HISS run on bixbyite In₂O₃, Vac_In-N_O pair, on the In site with 6 O neighbours at a mean 2.19 Å, net spin 1 μB at charge +3 and 0 μB at charge +2 (remark: it has rearranged away from the named sites; one charge is never the lowest (negative U); the same atoms are lower as another defect) finished: mass-weighted displacement ΔQ between the charge states (+3/+2) = 3.12 amu^½ Å, largest displacement of an atom between the charge states (+3/+2) = 0.18 Å
DD-r²SCAN run on monoclinic ZrO2 (space group P21/c), interstitial N, net spin 1 μB at charge -2 and 0 μB at charge -3 (remark: one charge is never the lowest (negative U)) finished: mass-weighted displacement ΔQ between the charge states (-2/-3) = 5.54 amu^½ Å, largest displacement of an atom between the charge states (-2/-3) = 0.44 Å
DD-r²SCAN run on α-quartz SiO₂ (space group P3₂21, no. 154), Liᵢ-N_O pair, net spin 1 μB at charge -1 and 0 μB at charge -2, in a metastable form at charge -1 (remark: one charge is never the lowest (negative U); the pair isn't bound at some charges) finished: mass-weighted displacement ΔQ between the charge states (-1/-2) = 10.74 amu^½ Å, largest displacement of an atom between the charge states (-1/-2) = 1.23 Å
r2SCAN meta-GGA run on tetragonal SrTiO₃, Mo_Ti defect, net spin 0 μB at charge +2 and 1 μB at charge +1 (remark: depends on the cell's size; may include a distortion of the host itself) finished: mass-weighted displacement ΔQ between the charge states (+2/+1) = 1.50 amu^½ Å, largest displacement of an atom between the charge states (+2/+1) = 0.07 Å
HSE06 hybrid DFT run on β-Ga2O3 (space group C2/m), C on O's site next to a vacancy of O, on the O site with 4 Ga neighbours at a mean 2.01 Å and the O site with 3 Ga neighbours at a mean 1.87 Å, net spin 0 μB at charge +2 and 1 μB at charge +1, in a metastable form at charge +1 (remark: one charge is never the lowest (negative U)) finished: mass-weighted displacement ΔQ between the charge states (+2/+1) = 9.45 amu^½ Å, largest displacement of an atom between the charge states (+2/+1) = 1.07 Å
HSE06 hybrid DFT run on HfZrO₄ (space group Pc, no. 7), Zn_Hf defect, net spin 0 μB at charge 0 and 1 μB at charge -1 (remark: one charge is never the lowest (negative U)) finished: mass-weighted displacement ΔQ between the charge states (0/-1) = 6.28 amu^½ Å, largest displacement of an atom between the charge states (0/-1) = 1.06 Å
DD-r²SCAN run on diamond cubic Si (space group Fd-3m), Ge on Si's site next to interstitial Si, net spin 1 μB at charge +1 and 0 μB at charge 0, in a metastable form at charge +1 (remark: it has rearranged away from the named sites; one charge is never the lowest (negative U)) finished: mass-weighted displacement ΔQ between the charge states (+1/0) = 4.75 amu^½ Å, largest displacement of an atom between the charge states (+1/0) = 0.62 Å
DD-r²SCAN run on hexagonal La₂O₃, C_La defect, net spin 1 μB at charge +2 and 0 μB at charge +1 (remark: the same atoms are lower as another defect) finished: mass-weighted displacement ΔQ between the charge states (+2/+1) = 4.01 amu^½ Å, largest displacement of an atom between the charge states (+2/+1) = 0.27 Å
HSE06 hybrid DFT run on Zn_Hf defect near the interface between amorphous HfO₂ and the amorphous In₃GaZn₂O₈ beneath it, 5.4 Å into the amorphous HfO2 from interface 1, at a site bonded to 6 O (remark: one site in one model; a metastable level; involves a charge at which the stack's own anions bond to each other; this method missed its lab check; includes rebonding) finished: mass-weighted displacement ΔQ between the charge states (0/-1) = 15.6 amu^½ Å
r2SCAN meta-GGA run on AlN, Oᵢ defect, net spin 1 μB at charge -1 and 0 μB at charge -2, in a metastable form at charge -2 (remark: one charge is never the lowest (negative U)) finished: mass-weighted displacement ΔQ between the charge states (-1/-2) = 3.33 amu^½ Å, largest displacement of an atom between the charge states (-1/-2) = 0.62 Å
r2SCAN meta-GGA run on 4H-SiC (space group P6₃mc, no. 186), Si_C-Mg_Si pair, on the quasi-cubic site of C and the quasi-cubic site of Si, net spin 2 μB at charge +2 and 1 μB at charge +1, in a metastable form at charge +1 (remark: one charge is never the lowest (negative U); it has rearranged away from the named sites) finished: mass-weighted displacement ΔQ between the charge states (+2/+1) = 1.00 amu^½ Å, largest displacement of an atom between the charge states (+2/+1) = 0.09 Å
HSE06 hybrid DFT run on interstitial O near the interface of SiO₂ with the ±c faces of 4H-SiC, 7.2 Å into the 4H-SiC from interface 1, the Si face, (0001), of 4H-SiC against SiO2, bonded to 1 C + 2 Si at charge +2, bonded to 4 Si at charge -2 (remark: one site in one model; one charge is only metastable; this method missed its lab check; includes rebonding) finished: mass-weighted displacement ΔQ between the charge states (0/-1) = 7.4 amu^½ Å
HISS run on β-Si₃N₄, Hᵢ-Al_Si pair, net spin 0 μB at charge 0 and 1 μB at charge -1, in a metastable form at charge 0 (remark: one charge is never the lowest (negative U)) finished: mass-weighted displacement ΔQ between the charge states (0/-1) = 1.91 amu^½ Å, largest displacement of an atom between the charge states (0/-1) = 1.13 Å
DD-r²SCAN run on anatase (TiO₂), Mn_Ti defect, net spin 3 μB at charge 0 and 4 μB at charge -1 finished: mass-weighted displacement ΔQ between the charge states (0/-1) = 1.57 amu^½ Å, largest displacement of an atom between the charge states (0/-1) = 0.13 Å
r2SCAN meta-GGA run on monoclinic HfO2 (space group P21/c), C on O's site next to a vacancy of O, on the O site with 4 Hf neighbours at a mean 2.20 Å and the O site with 3 Hf neighbours at a mean 2.08 Å, net spin 0 μB at charge +2 and 1 μB at charge +1, in a metastable form at charge +1 (remark: it has rearranged away from the named sites; one charge is never the lowest (negative U)) finished: mass-weighted displacement ΔQ between the charge states (+2/+1) = 5.06 amu^½ Å, largest displacement of an atom between the charge states (+2/+1) = 0.67 Å
DD-r²SCAN run on rutile SnO₂, Cd_Sn defect, net spin 3 μB at charge +1 and 2 μB at charge 0, in a metastable form at charge 0 finished: mass-weighted displacement ΔQ between the charge states (+1/0) = 1.25 amu^½ Å, largest displacement of an atom between the charge states (+1/0) = 0.08 Å
r2SCAN meta-GGA run on InGaZnO₄ (space group P2/m, no. 10), Zn_Ga-N_O pair, with its cations ordered, on the O site with 2 Ga + 2 Zn neighbours at a mean 1.99 Å, net spin 2 μB at charge +2 and 1 μB at charge +1, in a metastable form at charge +2 (remark: one charge is never the lowest (negative U)) finished: mass-weighted displacement ΔQ between the charge states (+2/+1) = 4.49 amu^½ Å, largest displacement of an atom between the charge states (+2/+1) = 0.40 Å
HSE06 hybrid DFT run on In on Hf's site near the interface of amorphous HfO2 on amorphous InGa3Zn2O8, 5.7 Å into the amorphous HfO2 from interface 1, at a site bonded to 7 O (remark: one site in one model; involves a charge at which the stack's own anions bond to each other; this method missed its lab check; includes rebonding) finished: mass-weighted displacement ΔQ between the charge states (+1/-1) = 13.5 amu^½ Å
r2SCAN meta-GGA run on CaF₂ (space group Fm3̄m, no. 225), Na_Ca defect, net spin 1 μB at charge 0 and 0 μB at charge -1 finished: mass-weighted displacement ΔQ between the charge states (0/-1) = 3.97 amu^½ Å, largest displacement of an atom between the charge states (0/-1) = 0.41 Å
HISS run on MgO, Re_Mg defect, net spin 1 μB at charge 0 and 0 μB at charge -1 finished: mass-weighted displacement ΔQ between the charge states (0/-1) = 1.13 amu^½ Å, largest displacement of an atom between the charge states (0/-1) = 0.09 Å
HSE06 hybrid DFT run on θ-Al₂O₃, Vac_O defect, on the O site with 3 Al neighbours at a mean 1.83 Å, net spin 1 μB at charge +1 and 0 μB at charge 0, in a metastable form at charge 0 (remark: one charge is never the lowest (negative U)) finished: mass-weighted displacement ΔQ between the charge states (+1/0) = 2.18 amu^½ Å, largest displacement of an atom between the charge states (+1/0) = 0.26 Å
DD-r²SCAN run on molybdenite (MoS₂) (space group P6₃/mmc, no. 194), N_S defect, net spin 1 μB at charge 0 and 0 μB at charge -1 finished: mass-weighted displacement ΔQ between the charge states (0/-1) = 0.45 amu^½ Å, largest displacement of an atom between the charge states (0/-1) = 0.03 Å
HSE06 hybrid DFT run on zircon-type HfSiO₄, Si_Hf defect, net spin 1 μB at charge +1 and 0 μB at charge 0 (remark: the same atoms are lower as another defect) finished: mass-weighted displacement ΔQ between the charge states (+1/0) = 2.50 amu^½ Å, largest displacement of an atom between the charge states (+1/0) = 0.13 Å
HSE06 hybrid DFT run on near-interfacial O_i defect in an a-HfO₂/a-InGaZnO₄ stack, 0.8 Å into the amorphous InGaZnO4 from interface 2, bonded to 1 Hf + 1 In + 1 O at charge +1, bonded to 1 Ga + 2 Hf at charge -2 (remark: one site in one model; one charge is only metastable; the glass itself may hold the carrier; includes a wider rearrangement of the stack; the defect moves or rebonds away from this site; its depth differs with its charge; this method missed its lab check; includes rebonding) finished: mass-weighted displacement ΔQ between the charge states (0/-1) = 25.1 amu^½ Å
HISS run on diamond (C), Cr_C defect, net spin 2 μB at charge 0 and 1 μB at charge -1 finished: mass-weighted displacement ΔQ between the charge states (0/-1) = 0.17 amu^½ Å, largest displacement of an atom between the charge states (0/-1) = 0.01 Å
DD-r²SCAN run on rutile GeO2 (space group P42/mnm), N on O's site, net spin 0 μB at charge +5 and 1 μB at charge +4, in a metastable form at charge +4 (remark: it has rearranged away from the named sites; the same atoms are lower as another defect; an unsure charge correction) finished: mass-weighted displacement ΔQ between the charge states (+5/+4) = 2.61 amu^½ Å, largest displacement of an atom between the charge states (+5/+4) = 0.27 Å
HSE06 hybrid DFT run on an In vacancy near the interface of HfO2 on In-terminated InAs(001), 1.0 Å into the InAs from interface 2, the lower cation-terminated (001) face of InAs against HfO2, at a site bonded to 2 As + 2 O (remark: one site in one model; a metastable level; the defect moves or rebonds away from this site; this method missed its lab check; includes rebonding) finished: mass-weighted displacement ΔQ between the charge states (+2/+1) = 12.7 amu^½ Å
HISS run on GaAs, Vac_As-Zn_Ga pair, net spin 0 μB at charge +2 and 1 μB at charge +1 (remark: one charge is never the lowest (negative U)) finished: mass-weighted displacement ΔQ between the charge states (+2/+1) = 5.36 amu^½ Å, largest displacement of an atom between the charge states (+2/+1) = 0.56 Å
DD-r²SCAN run on GaN, P_N-Ca_Ga pair, net spin 1 μB at charge 0 and 0 μB at charge -1 (remark: the pair isn't bound at some charges) finished: mass-weighted displacement ΔQ between the charge states (0/-1) = 2.20 amu^½ Å, largest displacement of an atom between the charge states (0/-1) = 0.18 Å
r2SCAN meta-GGA run on AlAs, Vac_Al defect, net spin 2 μB at charge -1 and 1 μB at charge -2 (remark: the spin is unsure) finished: mass-weighted displacement ΔQ between the charge states (-1/-2) = 2.99 amu^½ Å, largest displacement of an atom between the charge states (-1/-2) = 0.25 Å
HISS run on ZnSe, Cr_Zn defect, net spin 3 μB at charge +1 and 4 μB at charge 0 finished: mass-weighted displacement ΔQ between the charge states (+1/0) = 3.27 amu^½ Å, largest displacement of an atom between the charge states (+1/0) = 0.18 Å
DD-r²SCAN run on cubic Y₂O₃ (space group Ia3̄, no. 206), Al_Y defect, on the Y site with 6 O neighbours at a mean 2.28 Å, net spin 2 μB at charge +2 and 1 μB at charge +1 finished: mass-weighted displacement ΔQ between the charge states (+2/+1) = 2.69 amu^½ Å, largest displacement of an atom between the charge states (+2/+1) = 0.16 Å